Calculated properties

RPBE gives nitrogen at the coincidence-lattice interface of molybdenum (110) with the titanium-terminated (111) face of TiN (1 solute per 0.98 nm², 14:13 surface unit cell match, twist angle 0.8°, TiN strain 0.2% and -2.7%) (remark: the same calculation in r2SCAN missed its lab check; an idealized interface, with no sites tried inside the TiN) an effect of solute on work of separation, per solute atom, Rice-Wang (positive = cohesion-enhancing, negative = embrittling), Mo-side fracture surface carrying the solute of 0.11 eV. DFT (PBEsol) gives Mg substituting for Al at the Σ5 (310)[001] symmetric tilt grain boundary in CsCl-type NiAl (one solute atom per 0.78 nm²) (remark: not checked against measurements) a Rice-Wang change in work of separation per solute atom, solute at its most stable site on either fracture surface (negative if embrittling) of -0.65 eV. r2SCAN meta-GGA gives B at the coincidence interface of Ru(0001) with Si-terminated 3C-SiC(111) (one solute atom per 0.76 nm², matched at 4:3 surface cells, rotated by 30°, SiC strained by 1.4% and 1.4%) (remark: this method missed its lab check; an idealized interface, with no sites tried inside the SiC; a lower, rearranged form isn't counted; includes a transfer of charge that parted faces wouldn't have) a free-surface minus interface segregation energy per solute atom (Rice-Wang, negative = embrittling), with the solute on the SiC fracture surface of -0.10 eV and a solute-induced change in the work of separation per unit area, with the solute left on the SiC fracture surface of -0.02 J/m^2. RPBE gives W at the Σ13 (431) symmetric tilt grain boundary about [1̄11] in bcc Mo (areal solute density 1/1.01 nm⁻²) (remark: only its sign in r2SCAN was checked against measurements) a Rice-Wang change in work of separation per solute atom, solute at its most stable site on either fracture surface (negative if embrittling) of -0.01 eV. RPBE predicts that N-doped Σ13 (431)[1̄11] symmetric tilt grain boundary in fcc Cu (areal solute density 1/0.98 nm⁻²) (remark: only its sign in r2SCAN was checked against measurements) has a Rice-Wang change in work of separation per solute atom, solute at its most stable site on either fracture surface (negative if embrittling) of -0.32 eV. r2SCAN meta-GGA predicts that O at the W(001)/TiN(001) coincidence interface (1 solute per 0.80 nm², 8:9 surface unit cell match, twist angle 45°, TiN strain -0.2% and -0.2%) (remark: this method missed its lab check; an idealized interface, with no sites tried inside the TiN) has an effect of solute on work of separation, per solute atom, Rice-Wang (positive = cohesion-enhancing, negative = embrittling), W-side fracture surface carrying the solute of -1.45 eV and a change in work of separation per area for cleavage that leaves the solute on tungsten of -0.29 J/m^2. RPBE predicts that O impurity at the Sigma 3 (112) symmetric tilt boundary about [11̄0] in bcc W (areal solute density 1/0.74 nm⁻²) (remark: only its sign in r2SCAN was checked against measurements) has a ΔW_sep per solute atom (Rice-Wang), as-cleaved solute site, negative for embrittlement of -3.85 eV. r2SCAN meta-GGA predicts that Al at the Σ7 (0001) twist grain boundary in hcp Ru (areal solute density 1/1.33 nm⁻²) (remark: only its sign was checked against measurements) has a Rice-Wang change in work of separation per solute atom, solute at its most stable site on either fracture surface (negative if embrittling) of -0.54 eV and a change in work of separation per area, solute in the most favourable surface site on either side of the fracture of -0.07 J/m^2. DFT (PBEsol) gives N at the Cu(111)/Ta₂N(0001) coincidence interface (trigonal Ta₂N, Ta-terminated) (1 solute per 0.72 nm², 13:9 surface unit cell match, twist angle 13.9°, Ta₂N strain -1.2% and -1.2%) (remark: the same calculation in r2SCAN missed its lab check; an idealized interface, with no sites tried inside the Ta2N; the conductor would break within itself first) a free-surface minus interface segregation energy per solute atom (Rice-Wang, negative = embrittling), with the solute on the Ta₂N fracture surface of -1.82 eV. RPBE gives Sb at the coincidence interface of Cu(111) with β-Si3N4(0001) (one solute atom per 0.50 nm², matched at 9:1 surface cells, rotated by 0°, Si3N4 strained by -0.3% and -0.3%) (remark: the same calculation in r2SCAN missed its lab check; an idealized interface, with no sites tried inside the Si3N4; the conductor would break within itself first; the fracture surfaces are metastable; includes a transfer of charge that parted faces wouldn't have) a free-surface minus interface segregation energy per solute atom (Rice-Wang, negative = embrittling), with the solute on the Si₃N₄ fracture surface of -0.15 eV. RPBE gives interstitial C at the (131) TB in C54-type TiSi₂ (solute coverage of one atom per 0.73 nm², a < b < c setting) (remark: not checked against measurements) a Rice-Wang change in work of separation per solute atom, solute at its most stable site on either fracture surface (negative if embrittling) of -0.11 eV. RPBE predicts that interstitial N in the coincidence interface between Ta-terminated WC-type TaN(0001) and Si-terminated CoSi₂(111) (1 solute per 0.86 nm², 7:12 surface unit cell match, twist angle 10.9°, TaN strain -2.2% and -2.2%) (remark: the same calculation in r2SCAN missed its lab check; an idealized interface, with no sites tried inside the TaN; the conductor would break within itself first) has a free-surface minus interface segregation energy per solute atom (Rice-Wang, negative = embrittling), with the solute on the CoSi₂ fracture surface of 1.25 eV.